Calculated properties

formula, space group, system, functional, remark, result
BaPt2S3, #92, electron carriers, r2SCAN with spin–orbit coupling, "The undoped crystal's own electrons and holes change the coefficient by 10 μV/K or more up to 10¹⁸ per cm³ at 900 K, and the second set's often at heavier doping and lower temperature too. Those values hang on the gap, and on giving electrons and holes the same relaxation time. r2SCAN usually makes a gap too narrow. HSE06 gives these bands a gap of 2.06 eV", thermopower at 900 K for a doping level of 1e+18 cm⁻³ -709 μV K⁻¹; thermopower at 900 K for a doping level of 1e+19 cm⁻³ -552 μV K⁻¹; thermopower at 900 K for a doping level of 1e+20 cm⁻³ -353 μV K⁻¹; thermopower at 900 K for a doping level of 1e+21 cm⁻³ -153 μV K⁻¹
dzharkenite (FeSe2), -, electron carriers, r2SCAN with spin–orbit coupling, "The undoped crystal's own electrons and holes change the coefficient by 10 μV/K or more up to 10¹⁹ per cm³ at 600 K and up to 10¹⁹ at 900 K, and the second set's often at heavier doping and lower temperature too. Those values hang on the gap, and on giving electrons and holes the same relaxation time. r2SCAN usually makes a gap too narrow. HSE06 gives these bands a gap of 1.55 eV", thermopower at 900 K for a doping level of 1e+18 cm⁻³ -203 μV K⁻¹; thermopower at 900 K for a doping level of 1e+19 cm⁻³ -198 μV K⁻¹; thermopower at 900 K for a doping level of 1e+20 cm⁻³ -135 μV K⁻¹
BS2F3, #15, free holes, HSE06 with spin–orbit coupling, -, thermopower at 900 K for a doping level of 1e+18 cm⁻³ 787 μV K⁻¹; thermopower at 900 K for a doping level of 1e+19 cm⁻³ 589 μV K⁻¹; thermopower at 900 K for a doping level of 1e+20 cm⁻³ 391 μV K⁻¹; thermopower at 900 K for a doping level of 1e+21 cm⁻³ 194 μV K⁻¹
Tl2CO3, C2/m, electrons, r2SCAN with spin–orbit coupling, -, thermopower at 900 K for a doping level of 1e+18 cm⁻³ -667 μV K⁻¹; thermopower at 900 K for a doping level of 1e+19 cm⁻³ -470 μV K⁻¹; thermopower at 900 K for a doping level of 1e+20 cm⁻³ -278 μV K⁻¹; thermopower at 900 K for a doping level of 1e+21 cm⁻³ -124 μV K⁻¹
CuC4ONH7Cl, #12, electron carriers, HSE06 with spin–orbit coupling, -, thermopower at 900 K for a doping level of 1e+18 cm⁻³ -763 μV K⁻¹; thermopower at 900 K for a doping level of 1e+19 cm⁻³ -564 μV K⁻¹; thermopower at 900 K for a doping level of 1e+20 cm⁻³ -366 μV K⁻¹; thermopower at 900 K for a doping level of 1e+21 cm⁻³ -165 μV K⁻¹
SrLaTa2O3N3, #1, electron carriers, r2SCAN with spin–orbit coupling, -, thermopower at 900 K for a doping level of 1e+18 cm⁻³ -649 μV K⁻¹; thermopower at 900 K for a doping level of 1e+19 cm⁻³ -453 μV K⁻¹; thermopower at 900 K for a doping level of 1e+20 cm⁻³ -261 μV K⁻¹; thermopower at 900 K for a doping level of 1e+21 cm⁻³ -103 μV K⁻¹
BaSrTi2O6, #123, free holes, r2SCAN with spin–orbit coupling, -, thermopower at 900 K for a doping level of 1e+18 cm⁻³ 851 μV K⁻¹; thermopower at 900 K for a doping level of 1e+19 cm⁻³ 653 μV K⁻¹; thermopower at 900 K for a doping level of 1e+20 cm⁻³ 455 μV K⁻¹; thermopower at 900 K for a doping level of 1e+21 cm⁻³ 258 μV K⁻¹
3R-MoS2, R3m, electrons, HSE06 with spin–orbit coupling, -, thermopower at 900 K for a doping level of 1e+18 cm⁻³ -748 μV K⁻¹; thermopower at 900 K for a doping level of 1e+19 cm⁻³ -551 μV K⁻¹; thermopower at 900 K for a doping level of 1e+20 cm⁻³ -354 μV K⁻¹; thermopower at 900 K for a doping level of 1e+21 cm⁻³ -171 μV K⁻¹